Calculated properties

Task: estimate the r2SCAN+rVV10 result for Sn3Nb2SSe9 (P3m1, #156).
Answer: ΔHf -0.62 eV/atom

Q: What does HSE give for V2CrCu (P4/mmm, #123)?
A: The ΔHf is 0.37 eV/atom.

Q: What does RPA@r2SCAN give for ZnHfN2 (I41/amd)?
A: The ΔHf is -1.07 eV/atom.

Task: estimate the HSE result for a sheet of GeBiSbTe4.
Answer: ΔHf -0.13 eV/atom

Task: estimate the r²SCAN result for Ga2Al3PAs4 (Imm2, #44).
Answer: ΔHf -0.57 eV/atom

Task: estimate the vdW-DF result for NaSnH (P21/m, #11).
Answer: ΔHf -0.18 eV/atom

Task: estimate the RPA@r2SCAN result for PdAuAgSn2 (P3m1) (remark: doubtful: it includes the strain energy of another functional's geometry).
Answer: ΔHf -0.15 eV/atom

Q: What does r²SCAN give for Pb3Mg2Se2Te3 (R3m)?
A: The ΔHf is -0.77 eV/atom.

Task: estimate the r2SCAN-L result for Zr3Pt2NiGe3 (P3m1, #156).
Answer: ΔHf -0.91 eV/atom

Q: What does vdW-DF-C09 give for Nb8Ru (I4/mmm, #139) (remark: doubtful: it includes the strain energy of another functional's geometry)?
A: The ΔHf is -0.11 eV/atom.

Q: What does mBEEF give for Sc2InS (R3m, #160)?
A: The ΔHf is -1.22 eV/atom.

Task: estimate the PET-OMat-S (machine-learned potential) result for VIr (Pm-3m, #221).
Answer: ΔHf -0.23 eV/atom